* a free-standing (111) film of 5 cation layers cut from polar orthorhombic (Pca21) Hf0.5Zr0.5O2, polar axis c, Hf and Zr in alternate planes, with 4 × (O replaced by 2 F) on each face per 45 Å² cell: PBEsol on r²SCAN+rVV10 geometries (remark: not checked against measurements) vacuum level step across the film (positive-polarization side minus negative-polarization side) -0.46 eV
* free-standing wurtzite (P6_3mc) GaN(0001) slab with 6 cation layers, 2 each of F⁻ and H⁺ adsorbed on the positive and negative surfaces, respectively, per 2×2 cell of 35 Å²: PBEsol on r²SCAN+rVV10 geometries (remark: not checked against measurements; unsure, as the film's gap is nearly or fully closed in r2SCAN+rVV10; sensitive to the arrangement of H) vacuum level step across the film (positive-polarization side minus negative-polarization side) -0.59 eV